DFT results

compound & case & theory & remark & result \\
\hline
IrCl3* → IrCl2* + Cl* on Ir(111) already carrying 15.5 × 10¹⁴ Zn adatoms/cm² & 1.03 nm² surface supercell & harmonic transition-state theory on rev-vdW-DF2 & this method missed its lab check on clean surfaces' barriers; it may split as it lands; may be too fast, as any rise to the separated fragments isn't counted & log₁₀ of the forward rate constant kf (s⁻¹) at 200 °C 11.1; log₁₀ of the forward rate constant kf (s⁻¹) at 300 °C 11.4; log₁₀ of the forward rate constant kf (s⁻¹) at 400 °C 11.6 \\
the reaction Ru(acac)3* → Ru(CH3C(O)CHC(CH2)O)(acac)2* + H* on Ru(0001) precovered with 5.7 CO per nm² & 1.59 nm² cell, acac: acetylacetonate & harmonic transition-state theory on rev-vdW-DF2 & this method missed its lab check on clean surfaces' barriers; may be too fast, as any rise to the separated fragments isn't counted & log₁₀ of the forward rate constant kf (s⁻¹) at 200 °C 11.3; log₁₀ of the forward rate constant kf (s⁻¹) at 300 °C 11.6; log₁₀ of the forward rate constant kf (s⁻¹) at 400 °C 11.8 \\
MoCl4* → MoCl3* + Cl* on Mo(110) precovered with 7.1 NH/nm² & 1.12 nm² surface supercell & harmonic transition-state theory on r2SCAN+rVV10//rev-vdW-DF2 & the same calculation in rev-vdW-DF2 missed its lab check on clean surfaces' barriers; the layer rearranges into a higher form than its reference, and a lower one may exist; it may split as it lands; the layer has a lower arrangement that the search missed; the search may have missed a lower arrangement of the layer; may be too fast, as any rise to the separated fragments isn't counted & log₁₀ of the forward rate constant kf (s⁻¹) at 200 °C 8.8; log₁₀ of the forward rate constant kf (s⁻¹) at 300 °C 9.5; log₁₀ of the forward rate constant kf (s⁻¹) at 400 °C 10.0 \\
reaction Rh(C2H4)(acac)* → Rh(acac)* + C2H4* on Rh(100) & acac: acetylacetonate & harmonic transition-state theory on RPBE//rev-vdW-DF2 & - & log₁₀ of the forward rate constant kf (s⁻¹) at 200 °C 5.1; log₁₀ of the forward rate constant kf (s⁻¹) at 300 °C 6.4; log₁₀ of the forward rate constant kf (s⁻¹) at 400 °C 7.3; log₁₀(k_−1/s⁻¹), reverse step, per site with θ = 1 for each reacting adsorbate, T = 300 °C 9.0 \\
reaction AlH(CH3)2* → AlH(CH3)* + CH3* on Al-terminated RuAl(100) precovered with 6.5 CH3 per nm² & 1.07 nm² surface supercell & harmonic transition-state theory on RPBE//rev-vdW-DF2 & the layer rearranges into a higher form than its reference, and a lower one may exist; the reactant is unbound in this method, so this means little & log₁₀ of the forward rate constant kf (s⁻¹) at 200 °C 2.6; log₁₀ of the forward rate constant kf (s⁻¹) at 300 °C 4.5; log₁₀ of the forward rate constant kf (s⁻¹) at 400 °C 5.8 \\